Simulation summary

* Al at the Σ3 (112)[1-10] symmetric tilt grain boundary (coherent twin) in bcc Mo, substituting for Mo, 1.37 solute atoms per nm²: r2SCAN meta-GGA (remark: the solute's site lies off the boundary plane) shortest Al–Mo interatomic distance 2.70 Å, Bader charge on the aluminum solute 1.00 e, expansion normal to the boundary relative to the clean boundary -0.01 Å